DFT results

compound	system	functional	remark	result
hydroxyl-covered (0001) face of alpha-Al2O3 with 15.3 bridged OH groups/nm²	band of the O-H stretch of OH bonded to two Al (the higher in wavenumber of 2 such; 2 modes per cell) at the reacting site before the step O-H* + MoOCl4 → O-MoOCl3* + HCl, cell area 1.4 nm²	rev-vdW-DF2	such values missed their lab check in r2SCAN+rVV10	harmonic band position averaged over modes with intensities as weights 3732 cm^-1
Ca-substituted perovskite SrTiO3 (4 Ca on Sr sites per 8 formula units)	one special quasirandom structure, (001) film biaxially strained by 0%, Pm phase, pseudocubic a ≤ b	r2SCAN+rVV10	this method missed its lab check; the perovskite cell's tilts and polarity may come from its cation order; for one orientation of the dopants; the cell is polar, so this may be a frozen ferroelectric's response; r2SCAN+rVV10 missed a lab check of how strain shifts anatase's soft mode; omits the quantum motion that keeps real SrTiO3 non-polar	soft TO mode frequency for E ∥ a 48 cm^-1; polar soft-mode frequency ωSM along b 30 cm^-1; c-axis soft-mode frequency 97 cm^-1; Δε_soft/ε_ion along a 0.10; fraction of the b-axis ionic permittivity due to the soft mode 0.89; proportion of the ionic dielectric response along c arising from the soft phonon 0.54
Si0.5Ge0.5(100)-2×1 with 1 ML of H (one on every dimer atom)	C atom (in C4H10Al; bonded to 3 H and C; one of 2 alike) of reacted AlEt3 (split into C4H10Al (on Ge) and C2H5 (on Si)), adsorbate coverage of 0.82 per nm²	r2SCAN ΔSCF on r2SCAN+rVV10 geometries	not checked against measurements; one random arrangement of the alloy; other products may be lower	C 1s XPS chemical shift vs. C bonded to 3 H and one C in gaseous triethylaluminium -0.86 eV; initial-state part of the C 1s shift (relative to C bonded to 3 H and C in gaseous AlEt3) 0.51 eV; final-state (screening) part of the C 1s shift (relative to C bonded to 3 H and C in gaseous AlEt3) -1.37 eV
the gas-phase dissociative ionization e⁻ + BF3(py) → BF3 + pyridine⁺ + 2 e⁻	py: pyridine	PBE0-D3(BJ)//ωB97X-D3(BJ)	not checked against measurements	thermochemical threshold Eth(0 K) 9.96 eV